Calculated properties

r2SCAN+rVV10 run on orthorhombic BaMgS2 (Pmmn), at T = 600 K finished: third-order force as a percentage of the second-order force for classical thermal displacements = 27, Γ_4ph as a percentage of Γ_total for heat-carrying phonons = 14, wave-like tunneling share of κ_L in percent = 12